First-principles data

| Compound | System | Method | Remark | Gallium-71 quadrupolar coupling C_Q [MHz] |
|---|---|---|---|---|
| amorphous InGaZnO4 quenched at 270 K/ps | Ga atom (bonded to 4 O; 3.02 Å from the defect) at interstitial H (charge +1; as a hydroxyl; nearest metals Zn at 2.5 Å, In at 2.8 Å, In at 2.8 Å, Ga at 3.0 Å and In at 3.1 Å) | LAK on r2SCAN geometries | such values missed their lab check; a learned potential made the glass | -14.1 |